Computed values

CoPt2Ni9 [P-3m1, No. 164] by PBEsol → ΔH_mix relative to PtNi3 (Pm-3m) and CoNi3 (Pm-3m) 7.327 meV per atom, Hill-averaged Poisson ratio 0.309, isotropic aggregate VP 5.615 km/s, polycrystalline transverse sound velocity 2.954 km/s, Debye temperature (elastic) 438.5 K